First-principles data

Compound	Space group	System	Functional	Result
GaPd2Y	Pnma, orthorhombic	-	r2SCAN	ρph(300 K) along the best-conducting direction (r2SCAN, SOC-corrected where applicable) 30.37 micro-ohm cm
Ca5O6Y	C2/m, monoclinic	-	r2SCAN	ρph(300 K) along the best-conducting direction (r2SCAN, SOC-corrected where applicable) 21.51 micro-ohm cm
LaRh6Si4	P-6m2, hexagonal	-	r2SCAN	ρph(300 K) along the best-conducting direction (r2SCAN, SOC-corrected where applicable) 18.72 micro-ohm cm
Ge2Y	Cmmm, orthorhombic	-	r2SCAN	ρph(300 K) along the best-conducting direction (r2SCAN, SOC-corrected where applicable) 44.30 micro-ohm cm
rock salt LaO	Fm-3m, cubic	-	r2SCAN	ρph(300 K) along the best-conducting direction (r2SCAN, SOC-corrected where applicable) 32.19 micro-ohm cm
CaCu5-type Cu5Y	P6/mmm, hexagonal	-	r2SCAN	ρph(300 K) along the best-conducting direction (r2SCAN, SOC-corrected where applicable) 5.47 micro-ohm cm
Ga7Ni2Y3	Cmmm, orthorhombic	-	r2SCAN	ρph(300 K) along the best-conducting direction (r2SCAN, SOC-corrected where applicable) 23.79 micro-ohm cm
beta-NNb2	-	-	r2SCAN	ρph(300 K) along the best-conducting direction (r2SCAN, SOC-corrected where applicable) 27.18 micro-ohm cm
DyNi2Ga	Pna21	spin-orbit: if heavy	r2SCAN	ρph(300 K) along the best-conducting direction (r2SCAN, SOC-corrected where applicable) 72.21 micro-ohm cm; ratio of worst-direction to best-direction resistivity in r2SCAN, after any SOC correction 2.00; r2SCAN Ziman electron-phonon resistivity at 77 K, SOC-corrected where applicable 17.92 micro-ohm cm; r2SCAN phonon-limited temperature coefficient of resistivity α at 300 K with any correction for spin-orbit coupling 0.355 % per K; Drude momentum relaxation time of electrons at 300 K in r2SCAN, with any spin-orbit coupling correction included 8.8 fs; plasma energy ħω_p (r2SCAN) 2.34 eV
AlGe3Nd3	Imm2, orthorhombic	-	r2SCAN	ρph(300 K) along the best-conducting direction (r2SCAN, SOC-corrected where applicable) 34.46 micro-ohm cm
In11S16	P-4m2, tetragonal	-	r2SCAN	ρph(300 K) along the best-conducting direction (r2SCAN, SOC-corrected where applicable) 156.20 micro-ohm cm
Ni6P4Si2Sr3	Immm, orthorhombic	-	r2SCAN	ρph(300 K) along the best-conducting direction (r2SCAN, SOC-corrected where applicable) 29.43 micro-ohm cm
GaSr2	Pnma, orthorhombic	spin-orbit: if heavy	r2SCAN	ρph(300 K) along the best-conducting direction (r2SCAN, SOC-corrected where applicable) 124.99 micro-ohm cm; ratio of worst-direction to best-direction resistivity in r2SCAN, after any SOC correction 2.67; r2SCAN Ziman electron-phonon resistivity at 77 K, SOC-corrected where applicable 43.24 micro-ohm cm; r2SCAN phonon-limited temperature coefficient of resistivity α at 300 K with any correction for spin-orbit coupling 0.341 % per K; Drude momentum relaxation time of electrons at 300 K in r2SCAN, with any spin-orbit coupling correction included 9.8 fs; ωp (r2SCAN + SOC correction, if any) 1.60 eV
BeNZr3	Cmcm, orthorhombic	-	r2SCAN	ρph(300 K) along the best-conducting direction (r2SCAN, SOC-corrected where applicable) 37.94 micro-ohm cm
Al5Si	Cmmm, orthorhombic	-	r2SCAN	ρph(300 K) along the best-conducting direction (r2SCAN, SOC-corrected where applicable) 4.73 micro-ohm cm
L12 AlCu3	-	-	r2SCAN	ρph(300 K) along the best-conducting direction (r2SCAN, SOC-corrected where applicable) 3.99 micro-ohm cm